GeSi [P3̄m1, No. 164] by PET-OMAD-S (machine-learned potential) → elastic tensor component C44 39.36 GPa
Ru2NiAg [R-3m] by PET-OMat-S (machine-learned potential) → elastic tensor component C44 63.76 GPa, Poisson's ratio (Voigt–Reuss–Hill average) 0.312, polycrystalline longitudinal sound velocity 5.325 km/s, polycrystalline shear wave velocity 2.785 km/s, Debye temperature from elastic constants 384.8 K
KCrS2 [R-3m] by MACE-MPA-0 (machine-learned potential) → elastic tensor component C44 35.26 GPa, Poisson's ratio (Voigt–Reuss–Hill average) 0.260, polycrystalline longitudinal sound velocity 5.971 km/s, polycrystalline shear wave velocity 3.401 km/s, Debye temperature from elastic constants 411.1 K
CaO₃Zn₂ [P3m1, No. 156] by SevenNet-0 (machine-learned potential) → elastic tensor component C44 10.74 GPa
CuPTe₂ [R3̄m, No. 166] by PET-OMat-S (machine-learned potential) → elastic tensor component C44 37.41 GPa, Poisson's ratio (Voigt–Reuss–Hill average) 0.310, polycrystalline longitudinal sound velocity 4.034 km/s, polycrystalline shear wave velocity 2.116 km/s, Debye temperature from elastic constants 251.6 K
Zn3Se2Te [P3m1] by PET-MAD-S 1.6 (machine-learned potential) → elastic tensor component C44 23.33 GPa
CsCl-type RuTi by DFT-r2SCAN → elastic tensor component C44 93.38 GPa, temperature of fusion (T_fus) 2482 K, Poisson's ratio (Voigt–Reuss–Hill average) 0.280, polycrystalline longitudinal sound velocity 6.747 km/s, polycrystalline shear wave velocity 3.728 km/s, Debye temperature from elastic constants 507.5 K [lab value: melting point = 2120 °C (CsCl type)]
palladium monosulfide [P4₂/mmc, No. 131] by DFT-PBE → elastic tensor component C44 13.91 GPa, Poisson's ratio (Voigt–Reuss–Hill average) 0.402, polycrystalline longitudinal sound velocity 4.617 km/s, polycrystalline shear wave velocity 1.867 km/s, Debye temperature from elastic constants 233.7 K
Co₃MoPt₃Ti [P4̄m2, No. 115] by MACE-MPA-0 (machine-learned potential) → elastic tensor component C44 133.8 GPa, Poisson's ratio (Voigt–Reuss–Hill average) 0.294, polycrystalline longitudinal sound velocity 5.384 km/s, polycrystalline shear wave velocity 2.909 km/s, Debye temperature from elastic constants 403.2 K
CdMgSe₂ [I4̄2d, No. 122] by SevenNet-l3i5+D3(BJ) (machine-learned potential) → elastic tensor component C44 21.04 GPa
GaB2AsSb2 [P3m1] by MACE-MPA-0 (machine-learned potential) (remark: doubtful: it relaxed to a cell whose proportions differ from the given one's by over 8%) → elastic tensor component C44 25.47 GPa
LiNaO₆Ta₂ [R3, No. 146] by SevenNet-l3i5 (machine-learned potential) → elastic tensor component C44 19.32 GPa, Poisson's ratio (Voigt–Reuss–Hill average) 0.314, polycrystalline longitudinal sound velocity 4.426 km/s, polycrystalline shear wave velocity 2.307 km/s, Debye temperature from elastic constants 331.4 K